Q: What does r²SCAN on r²SCAN+rVV10 geometries give for a surface Ta atom (bonded to 5 N, and to Cl of the adsorbate; 0.6 Å below the adsorbate-free surface's top heavy atom; one of 2 alike) beside reacted SiH2Cl2 (split into ClH2Si (on Ta) and Cl (on Ta)) on distorted cubic TaN(100) without adsorbates (surface coverage 0.65 nm⁻²) (remark: the thin slab distorts; the surface is metastable, as it has a lower form; other products may be lower)?
A: The Bader charge on Ta in the ground state is 1.85 e, the final-state partial charge on Ta from Bader analysis, including the charge of the core hole is 1.35 e and the spread of initial-state Ta 4f7/2 binding-energy shifts over like sites (maximum minus minimum) is 0.25 eV.